With rev-vdW-DF2, we obtain for PbGe2Br3Cl3 (P3, no. 143) a density of 4.48 g/cm³.